When ScTi2TaO8 in I-4m2 is calculated with DFT-PBEsol, the shear modulus (Hill average) is 35.75 GPa, the Young's modulus (Hill average) is 101.3 GPa, the elastic constant C11 is 290.9 GPa, the elastic constant C12 is 167.0 GPa and the elastic constant C13 is 137.8 GPa. When NbNiSn in #194 is calculated with DFT (LDA), the density of states within about 0.2 eV of the Fermi level is 0.856 states/eV per atom. When CaSc2ZrO6 in #146 is calculated with MACE-MPA-0+D3(BJ) (machine-learned potential), the lowest optical phonon at the zone centre (negative if imaginary) is 171.7 cm⁻¹. We ran AM05 on BaLa2O3 in #164 and found that its lowest optical phonon at the zone centre (negative if imaginary) is 84.68 cm⁻¹. When RbCsMgBrCl3 in #107 (under biaxial strain of +3% in the (001) plane, other dimensions fixed) is calculated with DD-r²SCANH, the calculated band gap is 7.71 eV. When Y3Au2Zn in #123 is calculated with r²SCAN+SOC, the volume is 22.8 Å³/atom. When C5H3ClN2O2 in P1 (at 2 GPa) is calculated with rVV10 (remark: without LO-TO splitting), the top optical phonon is 3155 cm-1. When YTlSSe in P-6m2 is calculated with PET-MAD-S 1.6 (machine-learned potential), the elastic constant C44 is 20.86 GPa, the Poisson's ratio (Hill average) is 0.257, the longitudinal speed of sound in a polycrystal is 3.517 km/s, the transverse speed of sound in a polycrystal is 2.012 km/s and the elastic Debye temperature is 220.0 K. When LaAu2Sn2 in #139 is calculated with DFT-PBEsol, the energy of formation is -0.60 eV/atom. We ran PBEsol+SOC on rock-salt hafnium nitride ([111] axis strained uniaxially by +1.2%) and found that its density of states within about 0.2 eV of the Fermi level is 0.295 states/eV per atom, its mean Fermi velocity is 10.86 10⁵ m/s, its energy relative to the unstrained cell is 1.714 meV/atom and its uniaxial stress, positive in tension is 3.927 GPa. When Tl3Cd2Cl7 in #139 is calculated with SevenNet-0 (machine-learned potential), the lowest optical phonon at the zone centre (negative if imaginary) is -27.22 cm⁻¹. We ran DFT-HSE06 on MgZn3Se3Te in #156 and found that its calculated band gap is 1.57 eV.